Calculated properties

r2SCAN gives the copper manganese gallium selenide CuMnGaSe<sub>3</sub> (Cm) a net magnetic moment μ of 0.00 μB/atom.

r2SCAN+U gives the calcium silver chromium fluoride CaAg<sub>2</sub>CrF<sub>8</sub> (P2/m) a ΔE<sub>hull</sub> of 48 meV/atom and a density of 4.48 g cm⁻³.